Compound	System	Method	Remark	Expansion across the wall [pm]
the 180° domain wall on (31-40) in wurtzite ZnO	an IDB* with a kink every 3½ cells, whose step moves those kinks, at +4% biaxial strain across the polar axis	r²SCAN+rVV10	this method missed its lab check	5